DFT results

indium gallium zinc oxide [R3m], substitutional Zr impurity at the Zn site (Zr_Zn), ordered model, charge +2, no free-carrier scattering, 1e20 defects/cm³, averaged over directions by HSE06 (partly with r²SCAN force constants) + T-matrix and Boltzmann transport (remark: the same calculation in r2SCAN missed its lab check on dopants that give free carriers; the defect's scattering is probably a little low; the real, disordered material conducts heat much less well) → lattice thermal conductivity at 200 K 36.8 W/(m K), lattice thermal conductivity at 400 K 16.2 W/(m K), lattice thermal conductivity at 600 K 10.4 W/(m K)
gallium(III) nitride, vacancy on N's site, charge +3, no free-carrier scattering, 1e20 defects/cm³, averaged over directions by PBEsol (partly with r²SCAN force constants) + T-matrix and Boltzmann transport (remark: the same calculation in r2SCAN missed its lab check on dopants that give free carriers; the defect's scattering is probably a little low; a lower structure may have been missed; this charge state may not be the stable one) → lattice thermal conductivity at 200 K 126 W/(m K), lattice thermal conductivity at 400 K 72.5 W/(m K), lattice thermal conductivity at 600 K 53.3 W/(m K)
3C-silicon carbide [F-43m], substitutional Pt impurity at the C site (Pt_C), charge +2, no free-carrier scattering, 1e20 defects/cm³ by HSE06 (partly with r²SCAN force constants) + T-matrix and Boltzmann transport (remark: the same calculation in r2SCAN missed its lab check on dopants that give free carriers; the defect's scattering is probably a little low; from a small supercell, whose images affect the defect strongly) → lattice thermal conductivity at 200 K 198 W/(m K), lattice thermal conductivity at 400 K 148 W/(m K), lattice thermal conductivity at 600 K 115 W/(m K)
diamond (carbon), substitutional I dopant (I_C), charge +1, no free-carrier scattering, 1e20 defects/cm³ by HSE06 (partly with r²SCAN force constants) + T-matrix and Boltzmann transport (remark: the same calculation in r2SCAN missed its lab check on dopants that give free carriers; from a small supercell, whose images affect the defect strongly; the force constants are rough) → lattice thermal conductivity at 200 K 523 W/(m K), lattice thermal conductivity at 400 K 356 W/(m K), lattice thermal conductivity at 600 K 340 W/(m K)
diamond cubic Si [Fd-3m], Y on Si's site, charge -1, Y relaxed off the site, no free-carrier scattering, 1e20 defects/cm³ by HSE06 (partly with r²SCAN force constants) + T-matrix and Boltzmann transport (remark: the same calculation in r2SCAN missed its lab check on dopants that give free carriers; from a small supercell, whose images affect the defect strongly; rough, as an atom is too loosely held to be harmonic) → lattice thermal conductivity at 200 K 53.9 W/(m K), lattice thermal conductivity at 400 K 36.8 W/(m K), lattice thermal conductivity at 600 K 29.0 W/(m K)
gallium(III) arsenide, Cu interstitial (Cu_i), charge +1, no free-carrier scattering, 1e20 defects/cm³ by HSE06 (partly with r²SCAN force constants) + T-matrix and Boltzmann transport (remark: the same calculation in r2SCAN missed its lab check on dopants that give free carriers; the defect's scattering is probably a little low; rough, as it relaxed to another structure than r2SCAN's; that move may be an artifact of one k-point) → lattice thermal conductivity at 200 K 32.3 W/(m K), lattice thermal conductivity at 400 K 18.7 W/(m K), lattice thermal conductivity at 600 K 13.3 W/(m K)
alpha-beryllia, substitutional As impurity at the O site (As_O), charge -1, no free-carrier scattering, 1e20 defects/cm³, averaged over directions by HSE06 (partly with r²SCAN force constants) + T-matrix and Boltzmann transport (remark: the same calculation in r2SCAN missed its lab check on dopants that give free carriers; the defect's scattering is probably a little low; the change in the bonds probably reaches beyond the atoms calculated) → lattice thermal conductivity at 200 K 180 W/(m K), lattice thermal conductivity at 400 K 119 W/(m K), lattice thermal conductivity at 600 K 90.2 W/(m K)
aluminum nitride, substitutional Ti impurity at the Al site (Ti_Al), neutral, 1 unpaired electron, 1e20 defects/cm³, averaged over directions by r²SCAN + T-matrix and Boltzmann transport (remark: this method missed its lab check; leaves out scattering by the defect's spin or reorientation) → lattice thermal conductivity at 200 K 244 W/(m K), lattice thermal conductivity at 400 K 126 W/(m K), lattice thermal conductivity at 600 K 87.2 W/(m K)
zinc-blende BP [F-43m], interstitial Mg, charge +2, no free-carrier scattering, 1e20 defects/cm³ by PBEsol (partly with r²SCAN force constants) + T-matrix and Boltzmann transport (remark: the same calculation in r2SCAN missed its lab check on dopants that give free carriers; from a small supercell, whose images affect the defect strongly) → lattice thermal conductivity at 200 K 406 W/(m K), lattice thermal conductivity at 400 K 181 W/(m K), lattice thermal conductivity at 600 K 126 W/(m K)
MgO [Fm-3m], Ba on Mg's site, neutral, 1e20 defects/cm³ by PBEsol (partly with r²SCAN force constants) + T-matrix and Boltzmann transport (remark: the same calculation in r2SCAN missed its lab check) → lattice thermal conductivity at 200 K 45.8 W/(m K), lattice thermal conductivity at 400 K 27.0 W/(m K), lattice thermal conductivity at 600 K 18.7 W/(m K)